DFT results

substitutional N at the O site in amorphous InGaZnO$_4$ quenched at 270 K/ps, O site with Ga–O = 1.84 Å, Zn–O = 2.05, 2.18 Å and In–O = 2.14 Å before defect formation by r²SCAN (remark: a learned potential made the glass; not checked against measurements, and a related check on crystals missed; one site in one model) => (+/-) charge transition level above the VBM 0.17 eV
tetragonal ordered Ge$_{0.25}$Si$_{0.75}$ [No. 115], Sc$_\text{Ge}$, atomically ordered alloy by r2SCAN with HSE06 band edges (remark: this method missed its lab check) => max. stable charge state q 1 e, lowest stable charge state q -1 e
amorphous SiO$_2$ after drying, with exposed, strained Si and a free OH coverage of 1.4 per nm², reaction SiMe3(NMe2) → SiMe3* + NMe2* (opening one of the surface's Si-O bonds; SiMe3(NMe2) = (dimethylamino)trimethylsilane), surface cell area 1.45 nm², p = 10 Pa by transition-state theory on optB88-vdW//r2SCAN+rVV10 (remark: r2SCAN+rVV10 missed its lab check on sticking probabilities; a lower path may exist; an unconfirmed saddle; one patch of a glass that a learned potential made; the slab has a lower form; with estimated vibrations) => Arrhenius parameter E$_a$ for the rate constant from the adsorbed state at 250 °C 0.94 eV, lg(k/s⁻¹) for the reaction starting from the adsorbed state, 250 °C 5.7, log10 k$_r$ (reverse reaction, k$_r$ in s⁻¹) at 250 °C -11.9, log10 of the reactive uptake coefficient at 250 °C 0.0
Si(111) with a full top-site H termination (one H per top Si atom) after adsorbing 3.5 HF per nm², lateral cell area of 1.15 nm² by r2SCAN+rVV10 (remark: a rebuilt layer, which a real surface needn't reach) => q_F from Bader charge analysis, averaged over added F with 1 Si in the first coordination shell -0.87 e, mean F-Si bond length for added F bonded to 1 Si 1.587 Å
substrate-free HfO$_2$ film 5 cation layers thick, cut parallel to the (111) plane of the monoclinic P21/c crystal, NH-for-O exchange at a coverage of 4 per 49 Å² on each surface by r2SCAN+rVV10 (remark: not checked against measurements) => average bond distance in metal layer 1 counting inward from the surface (mean of top and bottom) 2.135 Å, average bond distance in metal layer 2 counting inward from the surface (mean of top and bottom) 2.127 Å, average bond distance in metal layer 3 counting inward from the surface (mean of top and bottom) 2.124 Å
gas-phase reaction IrCl(PF3)2 → IrCl(PF3) + PF3 by a collision-limit estimate on CCSD(T)//PBE0-D3(BJ) (remark: not checked against measurements; spin-orbit coupling is treated only roughly) => upper-bound log10 k(p→∞) at 200 °C, with k in s⁻¹ -10.8, upper-bound log10 k(p→∞) at 300 °C, with k in s⁻¹ -5.4, upper-bound log10 k(p→∞) at 400 °C, with k in s⁻¹ -1.6
CF3COOH adsorbed on bare RuAl(110), coverage 1.00 per nm², intact by r2SCAN+rVV10 => E$_{def}$,surf 0.19 eV, molecular deformation energy on adsorption 2.67 eV, adsorbate-slab interaction energy, excluding deformation energies -4.27 eV, dispersion component of the adsorption energy from the nonlocal correlation functional -0.41 eV
one H2 molecule on free-standing pristine graphene by rev-vdW-DF2 on r2SCAN+rVV10 geometries (remark: r2SCAN+rVV10 missed its lab check on the few such cases measured) => adsorption energy at the physisorption minimum (negative for binding) -0.057 eV